Sc₂SbSe (P6̄m2, No. 187), (112̄0) surface plane, 5.9 Å film
functional: r2SCAN+SOC
remark: doubtful: it includes the strain energy of another functional's geometry
specific surface energy: 1.05 J/m^2